MACE-MPA-0+D3(BJ) (machine-learned potential) gives monoclinic SnGe3Si2N8 [Pm, No. 6] an E_form of -0.48 eV atom⁻¹.